Cs2Ag2ThS4 (No. 12) / r2SCAN+rVV10 / Cs 5p orbital occupancy per atom 6.0 / DOS-weighted average of E − E_VBM over occupied Cs 5p states -8.52 eV / Ag 4d orbital occupancy per atom 9.8 / DOS-weighted average of E − E_VBM over occupied Ag 4d states -3.55 eV / Th 6d orbital occupancy per atom 2.3 / Th 5f orbital occupancy per atom 0.7
CsRb2Cl3 (No. 71) / r2SCAN+rVV10 / DOS effective mass m_d* of the conduction band 0.43 m0 / effective conduction band density of states (300 K) 7e+18 cm^-3 / ΔE to next CB 1.30 eV / hole effective mass m_p* 2.2 m0 / valence band DOS mass 10 m0 / valence-band effective DOS at room temperature 8.5e+20 cm^-3